Calculated properties

Si<sub>0.5</sub>Ge<sub>0.5</sub>(100)-(2×1) surface with one H on each dimer atom, after I has replaced 4.9 H per nm², in-plane supercell area: 1.23 nm2 | r²SCAN+rVV10 (remark: one random arrangement of the alloy) | mean QTAIM (Bader) atomic charge in the starting surface, surface Si subsequently bonded to 1 added I 0.91 e | mean QTAIM (Bader) atomic charge of surface Si in the modified surface, 1 added I attached 0.71 e | mean bond length before surface modification of the Si–Ge and Si–Si backbonds that stay unbroken (surface Si that binds 1 of the added I atoms) 2.404 angstrom | mean back-bond length after the modification step for surface silicon bearing 1 added I (intact bonds to germanium and silicon only) 2.416 angstrom
pristine m-HfO<sub>2</sub>(-111) after substitution of S for 6.9 O/nm², in-plane supercell area: 1.31 nm2 | r²SCAN+rVV10 (remark: a rebuilt layer, which a real surface needn't reach) | mean QTAIM (Bader) atomic charge in the starting surface, surface Hf subsequently bonded to 1 added S 2.70 e | mean QTAIM (Bader) atomic charge of surface Hf in the modified surface, 1 added S attached 2.64 e | mean d(Hf–O) of intact back bonds, pre-modification, surface Hf receiving 1 added S 2.137 angstrom | mean Hf–O back-bond length after modification, intact back bonds of surface Hf bonded to 1 added S 2.114 angstrom
reconstructed, initially clean β-Si<sub>3</sub>N<sub>4</sub>(0001) slab with 3 Cl substituted for each of 2.7 N atoms per nm², in-plane supercell area: 1.50 nm2 | r²SCAN+rVV10 (remark: a rebuilt layer, which a real surface needn't reach) | mean QTAIM (Bader) atomic charge in the starting surface, surface Si subsequently bonded to 1 added Cl 3.10 e | mean QTAIM (Bader) atomic charge of surface Si in the modified surface, 1 added Cl attached 3.17 e | mean d(Si–N) of intact back bonds, pre-modification, surface Si receiving 1 added Cl 1.772 angstrom | mean Si–N back-bond length after modification, intact back bonds of surface Si bonded to 1 added Cl 1.722 angstrom
rearranged OH-bearing amorphous SiO<sub>2</sub> surface at an adsorbed HF coverage of 4.1 nm⁻², in-plane supercell area: 1.45 nm2 | r²SCAN+rVV10 (remark: a rebuilt layer, which a real surface needn't reach; one patch of a glass that a learned potential made) | pre-modification mean Bader charge, lifted surface O bonded to 1 added H -1.45 e | mean Bader charge after the modification, lifted surface O bonded to 1 H of the added atoms -1.19 e
AlN(0001), with NH2 on three in four of the top Al atoms and NH3 on the rest, after adsorbing 1.0 HF per nm², 1.00 nm² cell | r²SCAN+rVV10 (remark: the polar slab has an unscreened field) | mean QTAIM (Bader) atomic charge in the starting surface, surface Al subsequently bonded to 1 added F 2.50 e | mean QTAIM (Bader) atomic charge of surface Al in the modified surface, 1 added F attached 2.53 e | mean d(Al–N) of intact back bonds, pre-modification, surface Al receiving 1 added F 1.874 angstrom | mean Al–N back-bond length after modification, intact back bonds of surface Al bonded to 1 added F 1.881 angstrom
HF/a-Al<sub>2</sub>O<sub>3</sub> (coverage 2.7 nm⁻², clean starting surface), in-plane supercell area: 1.11 nm2 | r²SCAN+rVV10 (remark: a rebuilt layer, which a real surface needn't reach; one patch of a glass that a learned potential made) | pre-modification mean Bader charge, lifted surface Al bonded to 1 added F 2.57 e | mean Bader charge after the modification, lifted surface Al bonded to 1 F of the added atoms 2.59 e | d<sub>avg</sub> of uncleaved aluminum–oxygen back bonds before the surface is modified (surface Al subsequently raised and coordinated by 1 added F) 1.796 angstrom | mean d(Al–O) of intact back bonds after modification (lifted surface Al bearing 1 added F) 1.795 angstrom
rearranged OH-bearing amorphous InGaZnO<sub>4</sub> surface at an adsorbed HF coverage of 6.9 nm⁻², in-plane supercell area: 1.16 nm2 | r²SCAN+rVV10 (remark: a rebuilt layer, which a real surface needn't reach; one patch of a glass that a learned potential made) | mean QTAIM (Bader) atomic charge in the starting surface, surface Ga subsequently bonded to 1 added F 1.95 e | mean QTAIM (Bader) atomic charge of surface Ga in the modified surface, 1 added F attached 2.02 e | mean d(Ga–O) of intact back bonds, pre-modification, surface Ga receiving 1 added F 1.861 angstrom | mean Ga–O back-bond length after modification, intact back bonds of surface Ga bonded to 1 added F 1.882 angstrom
clean Al(111) surface after uptake of 10.9 F atoms/nm², in-plane supercell area: 0.83 nm2 | r²SCAN+rVV10 (remark: a rebuilt layer, which a real surface needn't reach) | mean QTAIM (Bader) atomic charge in the starting surface, surface Al subsequently bonded to 1 added F 0.01 e | mean QTAIM (Bader) atomic charge of surface Al in the modified surface, 1 added F attached 0.45 e | d<sub>bb</sub>(Al–Al), mean over intact back bonds, before modification, surface Al bonded to 1 added F 2.836 angstrom | avg. Al-Al back bond length, modified surface, intact bonds, surface Al with 1 added F 2.838 angstrom
Si(110):H, one H on each top Si atom, after substituting Br for 7.2 H per nm², in-plane supercell area: 1.25 nm2 | r²SCAN+rVV10 (remark: a rebuilt layer, which a real surface needn't reach) | mean QTAIM (Bader) atomic charge in the starting surface, surface Si subsequently bonded to 1 added Br 0.67 e | mean QTAIM (Bader) atomic charge of surface Si in the modified surface, 1 added Br attached 0.63 e | d<sub>bb</sub>(Si–Si), mean over intact back bonds, before modification, surface Si bonded to 1 added Br 2.345 angstrom | avg. Si-Si back bond length, modified surface, intact bonds, surface Si with 1 added Br 2.355 angstrom
rearranged fluorinated m-ZrO<sub>2</sub>(-111) with surface F, after HF adsorption to a coverage of 4.5 nm⁻², in-plane supercell area: 1.33 nm2 | r²SCAN+rVV10 (remark: a rebuilt layer, which a real surface needn't reach) | pre-modification mean Bader charge, lifted surface Zr bonded to 2 added F 2.73 e | mean Bader charge after the modification, lifted surface Zr bonded to 2 F of the added atoms 2.85 e | mean length of the intact back bonds to F before the modification (lifted surface Zr bonded to 2 F of the added atoms) 2.236 Å | mean length of the intact back bonds to F after the modification (lifted surface Zr bonded to 2 F of the added atoms) 2.149 Å
MgO(100), starting from the clean surface, with 5.7 O per nm² each exchanged for 2 F, in-plane supercell area: 1.41 nm2 | r²SCAN+rVV10 (remark: a rebuilt layer, which a real surface needn't reach) | mean QTAIM (Bader) atomic charge in the starting surface, surface Mg subsequently bonded to 1 added F 1.74 e | mean QTAIM (Bader) atomic charge of surface Mg in the modified surface, 1 added F attached 1.75 e | mean d(Mg–O) of intact back bonds, pre-modification, surface Mg receiving 1 added F 2.100 angstrom | mean Mg–O back-bond length after modification, intact back bonds of surface Mg bonded to 1 added F 2.101 angstrom